Calculations on a neutral Co-on-P antisite defect (next to 9 Co) in niobium cobalt phosphide (Nb2Co12P7) in P-6, No. 174 (42-atom cell, from the pure elements) with DFT (r2SCAN) (remark: doubtful: it includes the strain energy of another functional's geometry) yield a formation energy of 2.6 eV.
Calculations on a neutral Fe-on-La antisite defect in lanthanum iron oxide (LaFeO3) in Imma, No. 74 (40-atom cell, from the pure elements) with DFT (PBEsol) (remark: doubtful) yield a formation energy of 7.9 eV.
With hybrid DFT (HSE06), we obtain for the neutral O vacancy in scheelite-type YVO4 in I4_1/a, No. 88 (24-atom cell, from the pure elements) (remark: doubtful: it includes the strain energy of another functional's geometry) a formation energy of 4.5 eV.
With MACE-MPA-0 (machine-learned potential), we obtain for the neutral Nb vacancy in intermetallic SrNb6Sn6 in P6/mmm, No. 191 (26-atom cell, from the pure elements) a formation energy of 1.5 eV.
Calculations on a neutral Cl-on-S antisite in K2SCl6 in Fm-3m (36-atom cell, from the pure elements) with DFT (PBEsol) yield a formation energy of 3.1 eV.
With hybrid DFT (HSE06), we obtain for the neutral Zr vacancy in ordered Hf0.5Zr0.5Pd2In in P-6m2, No. 187 (32-atom cell, from the pure elements) (remark: doubtful: it includes the strain energy of another functional's geometry) a formation energy of 3.4 eV.
With DFT (PBEsol), we obtain for a neutral La-on-Ru antisite defect in intermetallic La2RuZn3 in R-3m, No. 166 (24-atom cell, from the pure elements) a formation energy of 1.0 eV.
Calculations on a neutral Rh-on-Ge antisite defect in lanthanum rhodium germanide (La2Rh3Ge) in R-3m, No. 166 (24-atom cell, from the pure elements) with r²SCAN+D3(BJ) yield a formation energy of 1.0 eV.
Calculations on the neutral Au vacancy in gold tin antimonide (Au2SnSb2) in R-3m, No. 166 (35-atom cell, from the pure elements) with hybrid DFT (HSE06) (remark: doubtful: it includes the strain energy of another functional's geometry) yield a formation energy of 0.5 eV.
Calculations on a neutral N interstitial in Y3GeC in Cmcm (30-atom cell, from the pure elements) with MS-PBEl (remark: doubtful: it includes the strain energy of another functional's geometry) yield a formation energy of -2.0 eV.
Calculations on neutral interstitial Y in intermetallic Y3Zn2Al3 in Cmcm, No. 63 (48-atom cell, from the pure elements) with MACE-MPA-0 (machine-learned potential) yield a formation energy of 1.6 eV.
With DFT (r2SCAN), we obtain for the neutral Sb vacancy in Ba2Mg2Sb2O in P6_3/mmc, No. 194 (42-atom cell, from the pure elements) a formation energy of 3.9 eV.